* monoclinic Sc2Mg3SiO8 in No. 8, V_{Mg}⁰ defect (site 2 of 3), 28-atom simulation cell: HSE06 hybrid DFT mean radial shift ⟨Δr⟩ of the defect's first neighbours (negative if inward) 0.109 angstrom, largest displacement of a host atom 0.191 angstrom
* 2H-NbSe2 in P63/mmc, neutral Se vacancy, 24-atom cell: r2SCAN+D3(BJ) mean radial shift ⟨Δr⟩ of the defect's first neighbours (negative if inward) 0.215 angstrom, largest displacement of a host atom 0.467 angstrom